crystal; space group; system; functional; remark; result
β-Ga2O3; C2/m; C on O's site next to interstitial H, on the O site with 3 Ga neighbours at a mean 1.91 Å, net spin 0 μB at charge +3 and 1 μB at charge +2, in a metastable form at charge +3; DD-r2SCAN + one-dimensional multiphonon theory with HSE06 coupling; "it has rearranged away from the named sites; one charge is never the lowest (negative U); from an extrapolated curve; other routes probably dominate; such values missed their lab check badly, and real capture can be far faster"; direct multiphonon capture cross-section at 300 K (electron capture at charge +3) 5.7e-19 cm²
rutile TiO2; P42/mnm; Fe on Ti's site, net spin 4 μB at charge 0 and 5 μB at charge -1; r2SCAN + one-dimensional multiphonon theory with HSE06 coupling; "the carrier changes its orbital on the way; depends on the cell's size; the host also self-traps holes; from an extrapolated curve; other routes probably dominate; such values missed their lab check badly, and real capture can be far faster"; direct multiphonon capture cross-section at 300 K (hole capture at charge -1) 8e-18 cm²
zinc-blende GaAs; -; niobium dopant on a gallium site, N↑ − N↓ equivalent to 1 μB at q = +1 and 2 μB at q = 0; HISS + one-dimensional multiphonon theory with HSE06 coupling; "other routes probably dominate; such values missed their lab check badly, and real capture can be far faster"; direct multiphonon capture cross-section at 300 K (hole capture at charge 0) 3.4e-18 cm²
c-In2O3; -; iridium dopant on an indium site, In site surrounded by 6 O atoms averaging 2.18 Å away, m_tot(q = +3) = 3 μB, m_tot(q = +2) = 2 μB; DD-r2SCAN + one-dimensional multiphonon theory with HSE06 coupling; "the host also self-traps holes; the repulsion is overstated; such values missed their lab check badly, and real capture can be far faster"; direct multiphonon capture cross-section at 300 K (hole capture at charge +2) 1.1e-24 cm²
4H-SiC; P63mc; Sc on Si's site next to a vacancy of Si, on the quasi-cubic site of Si and the quasi-cubic site of Si, net spin 1 μB at charge 0 and 2 μB at charge -1; r2SCAN + one-dimensional multiphonon theory with HSE06 coupling; "the same atoms are lower as another defect; the spin is unsure; may be a broken-symmetry spin state; from an extrapolated curve; other routes probably dominate; such values missed their lab check badly, and real capture can be far faster"; direct multiphonon capture cross-section at 300 K (hole capture at charge -1) 2.6e-14 cm²
ordered Hf0.5Zr0.5O2; Pc, no. 7; iron dopant on a hafnium site, N↑ − N↓ equivalent to 5 μB at q = +1 and 6 μB at q = 0; HISS + one-dimensional multiphonon theory with HSE06 coupling; "the same atoms are lower as another defect; the spin is unsure; the host also self-traps holes; such values missed their lab check badly, and real capture can be far faster"; direct multiphonon capture cross-section at 300 K (hole capture at charge 0) 1.1e-15 cm²
wurtzite GaN; P63mc, no. 186; defect pair of a phosphorus dopant on a nitrogen site and the gallium self-interstitial, N↑ − N↓ equivalent to 1 μB at q = +2 and 0 μB at q = +1; DD-r2SCAN + one-dimensional multiphonon theory with HSE06 coupling; "one charge is never the lowest (negative U); such values missed their lab check badly, and real capture can be far faster"; direct multiphonon capture cross-section at 300 K (electron capture at charge +2) 5.3e-15 cm²
α-Al2O3; R-3c, no. 167; zirconium dopant on an aluminum site, N↑ − N↓ equivalent to 1 μB at q = 0 and 2 μB at q = -1; r2SCAN + one-dimensional multiphonon theory with HSE06 coupling; "depends on where the coupling is taken; such values missed their lab check badly, and real capture can be far faster"; direct multiphonon capture cross-section at 300 K (electron capture at charge 0) 1e-16 cm²
zinc-blende CdTe; -; vacancy on the cadmium sublattice, N↑ − N↓ equivalent to 1 μB at q = -1 and 0 μB at q = -2; r2SCAN + one-dimensional multiphonon theory with HSE06 coupling; "one charge is never the lowest (negative U); from an extrapolated curve; such values missed their lab check badly, and real capture can be far faster"; direct multiphonon capture cross-section at 300 K (hole capture at charge -2) 2e-16 cm²
monoclinic HfO2; -; defect pair of a tungsten dopant on a hafnium site and a vacancy on the oxygen sublattice, O site surrounded by 3 Hf atoms averaging 2.08 Å away, m_tot(q = +3) = 1 μB, m_tot(q = +2) = 2 μB; HISS + one-dimensional multiphonon theory with HSE06 coupling; "the spin is unsure; the pair isn't bound at some charges; from an extrapolated curve; other routes probably dominate; such values missed their lab check badly, and real capture can be far faster"; direct multiphonon capture cross-section at 300 K (electron capture at charge +3) 2.1e-22 cm²
monoclinic InGaZnO4; P2/m, no. 10; defect pair of a nitrogen dopant on an oxygen site and a silicon dopant on a gallium site, ordered cations, at the O site with nearest neighbours 2 Ga + 2 Zn (d_avg = 2.03 Å), spin moment 1 μB in the +3 charge state and 0 μB in the +2 charge state; HSE06 + one-dimensional multiphonon theory; "the pair isn't bound at some charges; such values missed their lab check badly, and real capture can be far faster"; "direct multiphonon capture cross-section at 300 K (electron capture at charge +3) 1.2e-14 cm²; direct multiphonon capture cross-section at 150 K (electron capture at charge +3) 9.1e-15 cm²; direct multiphonon capture cross-section at 450 K (electron capture at charge +3) 1.4e-14 cm²; direct multiphonon capture coefficient at 300 K (electron capture at charge +3) 2.7e-07 cm³/s; activation energy of the capture cross-section near 300 K (electron capture at charge +3) 0.01 eV"
tetragonal GeO2; -; vacancy on the germanium sublattice, N↑ − N↓ equivalent to 2 μB at q = -2 and 1 μB at q = -3; HISS + one-dimensional multiphonon theory with HSE06 coupling; "from an extrapolated curve; other routes probably dominate; such values missed their lab check badly, and real capture can be far faster"; direct multiphonon capture cross-section at 300 K (hole capture at charge -3) 1e-15 cm²
w-AlN; -; defect pair of a gallium dopant on an aluminum site and a vacancy on the aluminum sublattice, N↑ − N↓ equivalent to 2 μB at q = +1 and 3 μB at q = 0; DD-r2SCAN + one-dimensional multiphonon theory with HSE06 coupling; "may be a broken-symmetry spin state; the carrier changes its orbital on the way; such values missed their lab check badly, and real capture can be far faster"; direct multiphonon capture cross-section at 300 K (hole capture at charge 0) 1.3e-17 cm²
diamond cubic Si; Fd-3m, no. 227; defect pair of substitutional gold and an oxygen interstitial defect, N↑ − N↓ equivalent to 0 μB at q = +1 and 1 μB at q = 0; r2SCAN + one-dimensional multiphonon theory with HSE06 coupling; such values missed their lab check badly, and real capture can be far faster; direct multiphonon capture cross-section at 300 K (hole capture at charge 0) 1.3e-14 cm²
zinc-blende Si0.5Ge0.5; F-43m, no. 216; iridium dopant on a silicon site, chemically ordered alloy, total spin moment of 0 μ_B in the +1 charge state and 1 μ_B in the 0 charge state; HSE06 + one-dimensional multiphonon theory; "from an extrapolated curve; other routes probably dominate; such values missed their lab check badly, and real capture can be far faster"; "direct multiphonon capture cross-section at 300 K (electron capture at charge +1) 2.9e-20 cm²; direct multiphonon capture cross-section at 150 K (electron capture at charge +1) 1.2e-23 cm²; direct multiphonon capture cross-section at 450 K (electron capture at charge +1) 1.2e-18 cm²; direct multiphonon capture coefficient at 300 K (electron capture at charge +1) 5.9e-13 cm³/s; activation energy of the capture cross-section near 300 K (electron capture at charge +1) 0.27 eV"
monoclinic ZrO2; -; antimony dopant on a zirconium site, N↑ − N↓ equivalent to 1 μB at q = 0 and 0 μB at q = -1; HSE06 + one-dimensional multiphonon theory; "one charge is never the lowest (negative U); such values missed their lab check badly, and real capture can be far faster"; "direct multiphonon capture cross-section at 300 K (electron capture at charge 0) 1.3e-18 cm²; direct multiphonon capture cross-section at 150 K (electron capture at charge 0) 4.6e-19 cm²; direct multiphonon capture cross-section at 450 K (electron capture at charge 0) 4.3e-18 cm²; direct multiphonon capture coefficient at 300 K (electron capture at charge 0) 8.4e-12 cm³/s; activation energy of the capture cross-section near 300 K (electron capture at charge 0) 0.07 eV"
rutile SnO2; -; cobalt dopant on a tin site, spin-polarized, total moment 1 μB at charge state 0 and 2 μB at charge state -1, not the lowest-energy structure but a metastable one at charge state -1; HISS + one-dimensional multiphonon theory with HSE06 coupling; "a lower electronic state was found; from an extrapolated curve; such values missed their lab check badly, and real capture can be far faster"; direct multiphonon capture cross-section at 300 K (electron capture at charge 0) 3.8e-19 cm²
β-Si3N4; P63/m, no. 176; tantalum interstitial defect, N↑ − N↓ equivalent to 2 μB at q = +3 and 3 μB at q = +2; HSE06 + one-dimensional multiphonon theory; "the repulsion is overstated; such values missed their lab check badly, and real capture can be far faster"; "direct multiphonon capture cross-section at 300 K (hole capture at charge +2) 5.8e-23 cm²; direct multiphonon capture cross-section at 450 K (hole capture at charge +2) 5.3e-22 cm²; direct multiphonon capture coefficient at 300 K (hole capture at charge +2) 6.8e-16 cm³/s; activation energy of the capture cross-section near 300 K (hole capture at charge +2) 0.15 eV"
cubic Y2O3; -; fluorine dopant on an oxygen site, spin-polarized, total moment 1 μB at charge state 0 and 0 μB at charge state -1, not the lowest-energy structure but a metastable one at charge state -1; DD-r2SCAN + one-dimensional multiphonon theory with HSE06 coupling; "a lower electronic state was found; such values missed their lab check badly, and real capture can be far faster"; direct multiphonon capture cross-section at 300 K (electron capture at charge 0) 2.4e-14 cm²
zinc-blende GaP; F-43m; Rh on Ga's site, net spin 1 μB at charge +1 and 0 μB at charge 0; HISS + one-dimensional multiphonon theory with HSE06 coupling; "the spin is unsure; a lower electronic state was found; the carrier changes its orbital on the way; such values missed their lab check badly, and real capture can be far faster"; direct multiphonon capture cross-section at 300 K (hole capture at charge 0) 1e-15 cm²
CaF2; Fm-3m; interstitial F, net spin 0 μB at charge +1 and 1 μB at charge 0; DD-r2SCAN + one-dimensional multiphonon theory with HSE06 coupling; "the spin is unsure; may be a broken-symmetry spin state; one vibration describes it poorly; from an extrapolated curve; such values missed their lab check badly, and real capture can be far faster"; direct multiphonon capture cross-section at 300 K (hole capture at charge 0) 1.1e-14 cm²
sphalerite ZnSe; -; lead dopant on a zinc site, N↑ − N↓ equivalent to 0 μB at q = +2 and 1 μB at q = +1; r2SCAN + one-dimensional multiphonon theory with HSE06 coupling; "other routes probably dominate; such values missed their lab check badly, and real capture can be far faster"; direct multiphonon capture cross-section at 300 K (hole capture at charge +1) 4e-22 cm²
2H-WSe2; P63/mmc; Cl on Se's site, net spin 0 μB at charge +1 and 1 μB at charge 0; DD-r2SCAN + one-dimensional multiphonon theory with HSE06 coupling; "from an extrapolated curve; near or past the s-wave limit, so it only shows fast capture; such values missed their lab check badly, and real capture can be far faster"; direct multiphonon capture cross-section at 300 K (electron capture at charge +1) 4.2e-13 cm²
cubic MgO; Fm-3m, no. 225; mercury dopant on a magnesium site, N↑ − N↓ equivalent to 0 μB at q = 0 and 1 μB at q = -1; DD-r2SCAN + one-dimensional multiphonon theory with HSE06 coupling; "from an extrapolated curve; near or past the s-wave limit, so it only shows fast capture; such values missed their lab check badly, and real capture can be far faster"; direct multiphonon capture cross-section at 300 K (electron capture at charge 0) 1.3e-13 cm²
alpha-quartz SiO2; P3221, no. 154; defect pair of a zirconium dopant on a silicon site and the oxygen self-interstitial, N↑ − N↓ equivalent to 0 μB at q = 0 and 1 μB at q = -1; DD-r2SCAN + one-dimensional multiphonon theory with HSE06 coupling; "a lower electronic state was found; such values missed their lab check badly, and real capture can be far faster"; direct multiphonon capture cross-section at 300 K (electron capture at charge 0) 9.5e-16 cm²
hexagonal La2O3; P-3m1, no. 164; germanium dopant on a lanthanum site, spin-polarized, total moment 1 μB at charge state 0 and 0 μB at charge state -1, not the lowest-energy structure but a metastable one at charge state 0; DD-r2SCAN + one-dimensional multiphonon theory with HSE06 coupling; "one charge is never the lowest (negative U); depends on where the coupling is taken; such values missed their lab check badly, and real capture can be far faster"; direct multiphonon capture cross-section at 300 K (electron capture at charge 0) 2.4e-22 cm²